{"formula": "wurtzite GaN", "sg": "#186", "case": "Mn substituting for Ga paired with H at an interstitial site, charge +1, spin 2, about Cs symmetry, nucleus: Ga with 4 N at 1.94 to 1.97 Å, 3.34 Å from the atom with the most spin, mean of 2 alike", "xc": "DD-PBE0 on HSE06 geometries", "remark": "the isotropic part lacks core polarization", "isotropic ⁶⁹Ga hyperfine coupling a [MHz]": 22.0, "axial ⁶⁹Ga hyperfine coupling b (A∥ = a + 2b) [MHz]": 1.25}